the gas-phase silylation SiHCl3 + Si2Cl6 → SiHCl2SiCl3 + SiCl4 was studied in r²SCAN-D4//ωB97X-D3(BJ) (remark: not checked against measurements), where its enthalpy barrier at 298 K with respect to the free reactants on the singlet potential energy surface equals 286.0 kJ mol⁻¹.
Within a mean-field microkinetic model on rev-vdW-DF2 (worse than guessing on published processes), thermal ALD of CuAl2 on Al-terminated θ-CuAl2(001) from [CuI]3, then Al(CH3)2Cl, then H2 (doses: 10 Pa for 2 s then 100 Pa for 10 s then 100 Pa for 10 s, with 5 s purges) (remark: this model missed its lab check; growth from the precursor alone may be false; saturation is unsure, as dense layers rebuild the surface; no growth of CuAl2, with solid C favoured; that may be false, as this functional puts deposition too far uphill; not yet steady; growth may be false, as a reactant would probably just condense) is found to have a net Al GPC at 100 °C of 0.00 atoms/nm² and a net Cu GPC at 100 °C of 0.12 atoms/nm².
Within DFT-HSE06, a missing Al atom in theta-alumina (-1 charge state, S = 1, 4-fold coordinated Al site, average Al–O bond length 1.77 Å, near-C2h symmetry) is found to have a sum of Al atomic spin populations of -0.02 electrons and a sum of O atomic spin populations of 2.02 electrons.
Within RPBE//r²SCAN+rVV10, the reaction 1/2 H2(g) → H(surface) on H-adsorbed Al(100) (θ = 12.6 H/nm², initially adsorbate-free surface) (cell area 1.27 nm²) (remark: r2SCAN+rVV10 missed its lab check) is found to have an average reaction energy from zero to this coverage of 0.14 eV and a mean energy change of the reaction on going from 9.4 nm⁻² to this coverage of 0.12 eV.
The band of the bend of SiH bonded to four Si (2 modes per cell) at the reacting site after the step SnH4(g) → SnH3* + H* (at an adatom and the nearest rest atom (bare Si and bare Si)) on clean Si(111)-2×2 with adatoms (simulation cell of 1.5 nm²) was studied in DFT-PBEsol (remark: not checked against measurements; the product may have lower forms; rough, from few k-points), where its in-plane IR intensity per cell (x + y) equals 630 km/mol.
Within PBE0-D3(BJ)//ωB97X-D3(BJ), the gas-phase dissociative ionization e⁻ + Sc(SH)3 → Sc(SH)2 + SH⁺ + 2 e⁻ (remark: not checked against measurements) is found to have a thermodynamic threshold energy at 0 K of 14.27 eV.
An N atom (in C4H12HfN2; bonded to 2 C and Hf, and to Hf of the surface) of the adsorbed product of the step O-H* + O-Hf(NMe2)3* → (O)2Hf(NMe2)2* + HNMe2 (earlier: Hf(NMe2)4 binds at O-H and loses NMe2 as HNMe2) on hydroxylated m-HfO$_2$($\bar{1}$11) with terminal and bridging OH coverages of 2.3 and 2.3 nm⁻² (surface coverage 0.76 nm⁻²) was studied in PBEsol ΔSCF on r²SCAN+rVV10 geometries (remark: its lab check passed, but had no case like this; the product may have lower forms), where its N 1s core-electron binding energy (CEBE) from the adsorbate-free substrate's vacuum level on a scale anchored to one measured line equals 403.22 eV.
adsorbed CH$_3$C(C)(CH$_3$)NH$_2$ on Ru(0001) was studied in r²SCAN+rVV10//rev-vdW-DF2 (remark: the same calculation in rev-vdW-DF2 missed its lab check), where its formation energy E$_f$ with respect to gaseous CH$_4$, NH$_3$ and H$_2$ equals 2.04 eV.
O interstitial in amorphous Ga-Zn-O (Ga:Zn = 1:1) (at a site where it rests at charge 0 as a peroxide ion, with O bonded to Zn at 2.02 Å, Ga at 2.04 Å, Zn at 2.25 Å, and O bonded to Zn at 1.99 Å, Zn at 2.02 Å) was studied in DFT-HSE06 (remark: a learned potential made the glass; not checked against measurements, and a related check on crystals missed; one site in one model), where its (0/2-) thermodynamic transition level above the valence band edge equals 1.69 eV.
Within DFT (LDA), wurtzite GaN alloyed with Li and Zr at 4.17% and 8.33% of the cation sites, respectively (fully relaxed, single Ga$_{42}$Zr$_4$Li$_2$N$_{48}$ SQS) (remark: not checked against measurements) is found to have an a of 3.190 Å and a c of 5.159 Å.
Within ωB97M-V//ωB97X-D3(BJ), the gas-phase dissociation GeH(NMe2)2 → Ge(NMe2)2 + H (remark: not checked against measurements) is found to have a bond dissociation energy at 0 K of 1.27 eV.
Within r²SCAN+rVV10, a Cl atom (in Cl3Hf; bonded to Hf; one of 3 alike) of the adsorbed product of the step O-H* + HfCl4 → O-HfCl3* + HCl on OH-terminated 4H-SiC(0001) (one OH per surface Si atom) (surface coverage 1.02 nm⁻²) (remark: an idealized termination; the product may have lower forms) is found to have a length of the Cl–Hf bond of 2.33 Å and a vertical distance above the highest heavy atom of the adsorbate-free surface of 2.8 Å.
An In atom (neighbours O at 2.11, 2.17, 2.19, 2.19, 2.22 and 2.23 Å; nearest metal Ga at 3.02 Å; 3.42 Å from the defect) at interstitial H (charge 0; as H on metal; nearest metals Ga at 1.9 Å, Zn at 2.6 Å, Ga at 2.7 Å, Ga at 2.8 Å and In at 2.9 Å) in amorphous InGaZnO_x (In/Ga/Zn molar ratio 2/1/1) was studied in HSE06 on r²SCAN geometries (remark: a learned potential made the glass; this form is never the stable one in HSE06), where its s-orbital spin population in the atom's PAW sphere equals -0.001 electrons, its atomic p spin population (PAW sphere) equals -0.001 electrons and its local d spin magnetization in the PAW sphere equals 0.000 electrons.
Within r²SCAN+rVV10, a loss peak (mostly the scissor of NH2 bonded to Si; the lower in wavenumber of 2 such) in the infrared difference spectrum (after less before, reacting groups only, field normal to the surface, 20 cm-1 line width) of the step N-H* + HfCl4 → N-HfCl3* + HCl on (101)-oriented alpha-cristobalite SiO$_2$ with 4.9 surface NH$_2$ sites per nm² (simulation cell of 1.6 nm²) (remark: not checked against measurements; one of several forms of this termination; the product may have lower forms) is found to have a decrease in IR intensity per cell (single-line equivalent, matched by peak height) of 57 km/mol.
the gas-phase dissociation BH(OH2)⁻ (in loosely held pieces) → B(OH2)⁻ (as loosely held pieces) + H was studied in ωB97M-V//ωB97X-D3(BJ) (remark: not checked against measurements; more diffuse functions might bind the anion more), where its fragmentation energy at 0 K equals 1.49 eV.
Within DFT-r2SCAN, TiN (titanium nitride) (Fm$\bar{3}$m, cubic) (constant hydrostatic P = −2 GPa, (110)[1$\bar{1}$0] shear, other σ$_{ij}$ relaxed, stress and strain referenced to the state under P alone) is found to have a strain enthalpy ΔH at shear strain γ = 1.4% of 1.4 meV atom⁻¹, a strain enthalpy ΔH at shear strain γ = 3.5% of 8.6 meV atom⁻¹, a strain enthalpy ΔH at shear strain γ = 7% of 33.4 meV atom⁻¹ and a strain enthalpy ΔH at shear strain γ = 10.5% of 72.8 meV atom⁻¹.
A C atom (in C3H5O; bonded to 2 H and 2 C) of reacted EtCOOH (split into C3H5O (on Ni and Si) and OH (on Si)) on pristine (010) facet of Pnma NiSi (smallest lattice constant b) (surface coverage 0.89 nm⁻²) was studied in r²SCAN ΔSCF on r²SCAN+rVV10 geometries (remark: not checked against measurements; the thin slab distorts; the surface is metastable, as it has a lower form; other products may be lower), where its core-level C 1s binding-energy shift (relative to C bonded to 2 H and 2 C in gaseous EtCOOH, after adding the adsorbate-free surface's work function) equals -2.39 eV, its initial-state part of the C 1s shift (relative to C bonded to 2 H and 2 C in gaseous EtCOOH, after adding the adsorbate-free surface's work function) equals 0.00 eV and its final-state (screening) part of the C 1s shift (relative to C bonded to 2 H and 2 C in gaseous EtCOOH, after adding the adsorbate-free surface's work function) equals -2.39 eV.
An O atom (bonded to 3 Ga and 1 Zn; 3.28 Å from the defect) at interstitial H (charge -1; as a hydroxyl; nearest metals In at 2.5 Å, In at 2.7 Å, Ga at 2.9 Å, In at 3.0 Å and Ga at 3.0 Å) in low-density amorphous InGaZnO$_4$ (5.53 g/cm³) was studied in DFT-r2SCAN (remark: not checked against measurements; a learned potential made the glass; it may ionize in a larger cell; metals trap two of the electrons, and in HSE06 such forms are almost never as stable as charge +1; without the cell's charged background, about 0.2 eV higher per unit of positive charge; with the core hole its sign may differ), where its ΔE$_B$(O 1s, initial state) with respect to the pristine-film O average equals -0.59 eV and its defect-induced initial-state shift in the O 1s binding energy of the same atom equals 0.05 eV.
Within rev-vdW-DF2, oxygen interstitial in the subsurface region of NbSi$_2$(10$\bar{1}$2) (Si-terminated) (5 O adatoms per cell (4.9 nm⁻²), the most weakly bound one moved to its preferred subsurface site no deeper than 2.15 Å while the rest remain adsorbed) (remark: this method missed its lab check on pure metals) is found to have an energy relative to adsorbed O of 1.55 eV.
subsurface N_i in Rh(110) (energetically most favourable site 2.15–4.3 Å into the slab, at 1.6 N atoms per square nanometre) was studied in rev-vdW-DF2 (remark: this method missed its lab check on pure metals), where its absorption energy of N relative to NH$_3$(g) − 3/2 H$_2$(g) (negative = exothermic) equals 2.53 eV and its energy relative to adsorbed N equals 1.95 eV.
Within rev-vdW-DF2//r²SCAN+rVV10, the etch step *WO2 + *F → WO2F(g) (the W is an adatom, and takes F from the terrace) on W(110) with 0.9×10¹⁴ cm⁻² F adsorbed on the terrace (cell area 1.13 nm²) (remark: not checked against measurements; the open-shell product is less sure) is found to have a reaction energy including product desorption of 5.03 eV and an energy of the desorbed gaseous product relative to its adsorbed state of 5.18 eV.
The substitutional-interstitial Mo-H pair (Mo on the Cu site) in Cu (copper) (Fm$\bar{3}$m, cubic) (108-atom host supercell) was studied in DFT-r2SCAN (remark: not checked against measurements; only an order of magnitude, with no vibrational entropy), where its log10 of the equilibrium association constant K = [XY]/([X][Y]) in dilute solution at 100 °C (pair and free-solute concentrations per host atom) equals 3.7 and its log10 of the equilibrium association constant K = [XY]/([X][Y]) in dilute solution at 400 °C (pair and free-solute concentrations per host atom) equals 2.5.
A surface Si atom (bonded to 3 N, and to F of the adsorbate; 1.8 Å below the adsorbate-free surface's top heavy atom; Si-N 1.68 to 1.72 Å, Si-adsorbate F 1.61 Å) beside reacted F2 (split into 2 × F (on Si)) on amorphous Si$_3$N$_4$ slab terminated by NH$_2$ (4.3 nm⁻²) and NH (4.3 nm⁻²) (surface coverage 0.86 nm⁻²) was studied in r²SCAN on r²SCAN+rVV10 geometries (remark: one small patch, and a learned potential made the glass; the surface is metastable, as it has a lower form; other products may be lower), where its ground-state q$_{Bader}$(Si) equals 3.13 e and its QTAIM charge of Si in the presence of the core hole, including the hole's charge equals 3.19 e.
Within r²SCAN+rVV10, a P4mm BaTiO$_3$(001) slab between two RuO$_2$-terminated SrRuO$_3$(001) electrodes held at the same potential (17 cation planes thick, ending in BaO, cubic perovskite SrRuO3 strained to fit the film, abrupt single-domain model, with Ca in place of all the outermost cations at its top interface, polarized toward the top interface, at the interface that the polarization points away from) (remark: not checked against measurements) is found to have an areal density of Ba(film)–Ru(electrode) contacts of 25.4 per nm², a d$_{min}$(Ba_film–Ru_electrode) of 3.45 Å, an interatomic distance averaged over Ba(film)···Ru(electrode) contacts of 3.45 Å, an areal density of Ba(film)–Sr(electrode) contacts of 6.4 per nm², a d$_{min}$(Ba_film–Sr_electrode) of 3.96 Å and an interatomic distance averaged over Ba(film)···Sr(electrode) contacts of 3.96 Å.
Within DFT-r2SCAN, interstitial Ni in zinc-blende SiGe (F-43m) (an ordered alloy, charge 0) (remark: such values missed their lab check; one k-point can split like atoms by about 0.3 eV; the frozen core may make Si's shifts 10 to 20% too large) is found to have a mean initial-state Si 2p binding energy shift of 3 atoms at 2.3 Å from the defect centre, relative to the pristine crystal of -0.02 eV, an initial-state ΔBE(Si 2p) vs. defect-free crystal (single atom at r = 3.3 Å from defect center) of 0.02 eV, a mean initial-state Si 2p binding energy shift of 3 atoms at 3.9 Å from the defect centre, relative to the pristine crystal of -0.02 eV, a mean initial-state Si 2p binding energy shift of 2 atoms at 4.5 Å from the defect centre, relative to the pristine crystal of 0.07 eV and an initial-state ΔBE(Si 2p) vs. defect-free crystal (single atom at r = 4.6 Å from defect center) of 0.06 eV.
Pd$_2$Ta (Immm, orthorhombic) (r2SCAN-optimized geometry with lattice parameters a < b < c) was studied in HSE06 + Boltzmann transport with a constant mean free path (remark: the same calculation in r2SCAN missed its lab check; the mean Hall coefficient's sign depends on the scattering that is assumed; so anisotropic that a polycrystal's value can lie far from the mean), where its initial slope dρ_H/dB of the ordinary Hall resistivity for B ∥ a at 295 K (negative if electron-like) equals -0.387 ×10⁻¹⁰ m³/C, its ordinary R$_H$ at 295 K (H ∥ b, low-field limit, negative if electron-like) equals -2.03 ×10⁻¹⁰ m³/C, its R$_H$ (ordinary, B → 0, B ∥ c, T = 295 K, negative if electron-like) equals 0.398 ×10⁻¹⁰ m³/C and its direction-averaged initial slope dρ_H/dB of the ordinary Hall resistivity at 295 K (negative if electron-like) equals -0.673 ×10⁻¹⁰ m³/C.
Within r²SCAN+rVV10, the etch step CCl4(g) → CCl2 (on 1 O) + 2 Cl (each on 1 Ti) (CCl4 breaking its C-Cl bond) on (110)-oriented rutile TiO$_2$ with a bare surface (cell area 1.15 nm²) (remark: sensitive to the slab's thickness; the saddle may be that of another motion) is found to have a Bader charge on the reacting Ti atom in the transition state of 2.34 e, a Bader charge on the reacting O atom in the transition state of -1.10 e, a Bader charge on the reacting C atom in the transition state of 0.51 e and a Bader charge on the reacting Cl atom in the transition state of -0.63 e.
A N interstitial neighboring a N interstitial in hexagonal gallium nitride (charge +2, atom: Ga with 5 N at 1.85 to 2.39 Å and 2 Ga at 2.68 Å, 1.9 Å from the defect) was studied in r²SCAN ΔSCF (remark: such values missed their lab check, which had only other elements), where its Ga 2p core-level shift (CLS) referenced to the ideal bulk crystal equals 1.36 eV, its initial-state term of ΔE$_B$(Ga 2p) (defective minus perfect crystal) equals 1.49 eV and its final-state relaxation contribution to the Ga 2p BE shift from the perfect-lattice value equals -0.13 eV.
Within CCSD(T)//ωB97X-D3(BJ), the gas-phase EI fragmentation pathway IrBr$_4$ + e⁻ → IrBr$_3$ + Br⁺ + 2e⁻ (remark: not checked against measurements; a ground state's spin is unsure) is found to have a thermodynamic threshold energy at 0 K of 13.43 eV.
Within r²SCAN+SOC, L10 CuAu (P4/mmm) (r2SCAN structure) (remark: the lattice has imaginary phonons at 295 K in one or more functionals) is found to have a mean Fermi velocity v$_F$ of 11.7 ×10⁵ m/s.
An O atom (bonded to 3 Ga; 3.53 Å from the defect) at interstitial H (charge -1; as a hydroxyl; nearest metals Ga at 2.0 Å, Ga at 2.5 Å, Ga at 2.5 Å, Ga at 3.1 Å and Ga at 3.7 Å) in Ga$_2$O$_3$ (amorphous) was studied in LAK on r²SCAN geometries (remark: such values missed their lab check; a learned potential made the glass; metals trap two of the electrons, and in HSE06 such forms are almost never as stable as charge +1), where its ¹⁷O quadrupole coupling constant (C_Q) equals 4.16 MHz.
Within HSE06 (relaxed in HSE06), F on O's site in amorphous In-Ga-Zn oxide (In:Ga:Zn = 10:1:1) (at an O site originally bonded to Ga at 1.87 Å, In at 2.19 Å, In at 2.31 Å) (remark: a learned potential made the glass; not checked against measurements; one site in one model; includes a lasting rearrangement of the glass) is found to have a (+/-) thermodynamic transition level below the conduction band edge of -1.39 eV.